Computed values

With PET-OMat-S (machine-learned potential), we obtain for SnCdTeSe (space group P4/mmm) a mean atomic volume of 28.5 Å^3/atom.

Calculations on C4O6 (space group P21/c) with LMBJ (remark: doubtful) yield a CBM effective mass of 5.74 mₑ.

With SOGGA11, we obtain for WNi₇ (space group P-6m2, No. 187) ([1-100] axis strained uniaxially by -1.5%) an electronic density of states near the Fermi level (within about 0.2 eV) of 1.242 states/eV per atom, an E(ε) − E(0) of 1.828 meV per atom and a uniaxial stress (tension positive) of -3.263 GPa.

With DFT-PBEsol, we obtain for Hg₃Sn₃Se₄Te₂ (space group C2/m, No. 12) (lattice parameters set to Pb₃Sn₃Se₄Te₂ values) an electronic density of states near the Fermi level (within about 0.4 eV) of 0.338 states/eV per atom.